We ran r2SCAN molecular dynamics on the recoil ejection of Mo from the surface of initially adsorbate-free Mo(110) slab with S added at an areal density of 4.8 nm⁻² (0 K, 0.84 nm² cell, one trajectory: Mo kicked outward along the normal with 7.765 eV, 10 Mo-Mo and 1 Mo-S bonds to the surface, 1.83 Å below the topmost atom) and found that its kinetic energy of the Mo along the normal (at 14.6 fs) is 6.69 eV, its kinetic energy of the Mo along the normal (at 27.32 fs) is 5.62 eV, its kinetic energy of the Mo along the normal (at 44.01 fs) is 4.55 eV, its kinetic energy of the Mo along the normal (at 62.56 fs) is 3.56 eV, its kinetic energy of the Mo along the normal (at 80.07 fs) is 2.80 eV and its kinetic energy of the Mo along the normal (at 104.26 fs) is 2.03 eV.